When a neutral Au self-interstitial in Ba2Au6Ge3 in #157 (33 atoms/cell) is calculated with TM, the density of states N(E) averaged over approximately EF ± 0.4 eV is 0.389 states/eV per atom.

When an Ag dopant on a Mn site (next to 6 Al and 6 Mn) in γ2-Mn5Al8 (sublattice concentration 1/10) is calculated with DFT-r2SCAN, the substitution energy E_sub is 0.70 eV.

We ran r²SCAN+rVV10 on a Ti dopant on a Sc site in LaScAl2 in #225 (sublattice concentration 1/8) and found that its density of states N(E) averaged over approximately EF ± 0.4 eV is 0.551 states/eV per atom.

When a (100) film of MoIr8 (roughly 8 Å in thickness, corresponding to a {110} face of the cubic parent) is calculated with DFT-r2SCAN, the density of states N(E) averaged over approximately EF ± 0.2 eV is 0.940 states/eV per atom.

We ran DFT-HSE06 on the (100) surface of LaPtGa3 in I4mm (6.5 Å film) and found that its computed electronic band gap is 0.00 eV.

We ran DFT-HSE06 on a (110) film of ZrTe (with a thickness of about 10 Å) and found that its computed electronic band gap is 0.00 eV.

We ran r²SCAN+SOC on Ti2NbSi6 in #21 and found that its density of states N(E) averaged over approximately EF ± 0.4 eV is 0.305 states/eV per atom.

When Cu substituting for Ga in hexagonal YGaO3 in P63cm (1 in 6) is calculated with DD-r²SCANH (remark: doubtful), the computed width of the largest electronic gap close to EF is 3.232 eV.